DFT results

1. Au1 Pd1 Pt1 Zr1 (space group I-4m2): r2SCAN imaginary dielectric function ε_2 (interband only) at 3 eV 19, imaginary dielectric function ε_2 (interband only) at 5 eV 11
2. Zr6ON (space group R32): r2SCAN elastic shear modulus 66.0 GPa, Young's modulus 171 GPa, Poisson's ratio (μ) 0.30, ρ_calc 6.61 g/cc, hydrostatic bulk modulus 139 GPa, universal elastic anisotropy (A_U) 0.22
3. C14H20O2 (space group P-1): HSE06 computed minimum vertical gap between the valence and conduction bands 4.42 eV, computed fundamental gap including spin–orbit effects 4.42 eV
4. O6 Sr2 U1 Zn1 (space group P21/c): r2SCAN ⟨V_Bader⟩(Sr) 16.4 Å³, ⟨V_Bader⟩(Zn) 8.9 Å³, ⟨V_Bader⟩(U) 13.8 Å³, ⟨V_Bader⟩(O) 13.8 Å³
5. Hf1 La3 Se8 Tl3 (space group R-3m): r2SCAN+rVV10 E_above_hull 48 meV atom⁻¹, cohesive energy (E_coh) 4.80 eV/atom, ρ_calc 6.32 g/cc, formation energy per atom including spin-orbit coupling -1.563 eV/atom
6. C10H14Cl6S2Sb2 (space group P21/c): r2SCAN+rVV10 mean atoms-in-molecules (AIM) charge on Sb 1.63 e, mean atoms-in-molecules (AIM) charge on C -0.05 e, mean atoms-in-molecules (AIM) charge on H 0.06 e, mean atoms-in-molecules (AIM) charge on S -0.04 e, mean atoms-in-molecules (AIM) charge on Cl -0.59 e
7. As2 Co1 Mn1 (space group P-3m1): r2SCAN L* value 78, redness (a*) 0.00, CIE 1976 b* coordinate 6, C* (CIELAB color) 6
8. Mo6 Nb5 Zr1 (space group Immm): r2SCAN unscreened free-electron (Drude) plasma energy 7.50 eV, lowest unscreened intraband plasma energy over electric-field directions 6.93 eV, energy of the lowest-lying plasmon 10.86 eV, localized surface plasmon resonance quality factor −ε_1/ε_2 at 633 nm 0.16, solar-weighted absorptance of an optically thick sample 31 %, T_lum (film thickness 10 nm) 21 %